{"compound": "tetragonal Sc2ZrN3(001) surface", "space_group": "I4/mmm", "method": "r2SCAN meta-GGA", "r2SCAN molecular adsorption energy of NH3 [eV]": -0.64}
{"compound": "tetragonal CdIn2GeAs4(102) surface", "space_group": "I-42m", "method": "r2SCAN meta-GGA", "r2SCAN molecular adsorption energy of NH3 [eV]": -1.09}
{"compound": "SrCu3Ga2", "space_group": "Cmcm", "system": "(100) surface", "method": "r2SCAN meta-GGA", "r2SCAN molecular adsorption energy of NH3 [eV]": -0.74}
{"compound": "V2FeB2", "space_group": "P4/mbm", "system": "(201) surface", "method": "r2SCAN meta-GGA", "r2SCAN molecular adsorption energy of NH3 [eV]": -1.17}
{"compound": "NbCoSn half-Heusler(110) surface", "method": "r2SCAN meta-GGA", "r2SCAN molecular adsorption energy of NH3 [eV]": -1.37}
{"compound": "trigonal HfZrO(0001) surface", "space_group": "P3m1", "method": "r2SCAN meta-GGA", "r2SCAN molecular adsorption energy of NH3 [eV]": -0.70}
{"compound": "Pr4Sb3Se", "space_group": "P2/c", "system": "(10-1) surface", "method": "r2SCAN meta-GGA", "r2SCAN molecular adsorption energy of NH3 [eV]": -0.92}
{"compound": "ThMgPb", "space_group": "I4/mmm", "system": "(001) surface", "method": "r2SCAN meta-GGA", "r2SCAN molecular adsorption energy of NH3 [eV]": -0.94}